Calculated properties

PET-OMat-S+D3(BJ) (machine-learned potential) run on ordered Zn₀.₄Hg₀.₆Te in I4̄m2, on the lattice of Cd2Hg3Te5 finished: single-crystal elastic constant C44 = 22.28 GPa, Poisson's ratio (Hill) = 0.252, v_L (polycrystal) = 2.704 km s⁻¹, polycrystalline transverse sound velocity = 1.557 km s⁻¹, Debye temperature derived from elastic moduli = 157.4 K